First-principles data

Formula  Space group  Case  Method  r$_{min}$(Re–N), charge state q = +1 [Å]  Re off-site displacement, q = +1 [Å]  r$_{min}$(Re–N), charge state q = 0 [Å]  Re off-site displacement, q = 0 [Å]  r$_{min}$(Re–N), charge state q = -1 [Å]  Re off-site displacement, q = -1 [Å]
InAl7N8  Cm  Re on In's site, an ordered alloy  DD-RSH-CAM  1.91  0.23  1.98  0.39  2.09  0.15